Crystal; Functional; Remark; Result
the gas-phase reaction [BMe2(OEt)]2 → 2 BMe2(OEt); CCSD(T)//PBE0-D3(BJ); not checked against measurements; reaction enthalpy for dissociation at 298 K 31.7 kJ/mol
gas-phase reaction [MoF5]2 → 2 MoF5; r²SCAN-D4//PBE0-D3(BJ); "not checked against measurements; a ground state's spin is unsure"; reaction enthalpy for dissociation at 298 K 116.0 kJ/mol
the gas-phase reaction [LuI3]2 → 2 LuI3; ωB97M(2)//PBE0-D3(BJ); not checked against measurements; reaction enthalpy for dissociation at 298 K 212.1 kJ/mol
gas-phase reaction [BCl2(OiPr)]2 → 2 BCl2(OiPr); CCSD(T)//PBE0-D3(BJ); not checked against measurements; reaction enthalpy for dissociation at 298 K 44.1 kJ/mol
the gas-phase reaction [BH2(OH)]2 → 2 BH2(OH); PBE0-D3(BJ); not checked against measurements; "reaction enthalpy for dissociation at 298 K 38.7 kJ/mol; entropy change of the reaction at 298 K and 1 bar 182 J/(mol K)"
the gas-phase reaction [BH2(NEtMe)]2 → 2 BH2(NEtMe); ωB97M-V//PBE0-D3(BJ); not checked against measurements; "reaction enthalpy for dissociation at 298 K 83.3 kJ/mol; ΔGr at 298 K and 1 bar 16 kJ/mol; ΔGr at 500 K and 1 bar -29 kJ/mol; ΔGr at 700 K and 1 bar -74 kJ/mol"
gas-phase reaction [Hf(NEtMe)4]2 → 2 Hf(NEtMe)4; ωB97M-V//PBE0-D3(BJ); not checked against measurements; "reaction enthalpy for dissociation at 298 K 65.0 kJ/mol; ΔGr at 298 K and 1 bar -23 kJ/mol; ΔGr at 500 K and 1 bar -78 kJ/mol; ΔGr at 700 K and 1 bar -131 kJ/mol"
gas-phase reaction [Pb(OEt)2]2 → 2 Pb(OEt)2; PBE0-D3(BJ); not checked against measurements; "reaction enthalpy for dissociation at 298 K 169.2 kJ/mol; entropy change of the reaction at 298 K and 1 bar 200 J/(mol K)"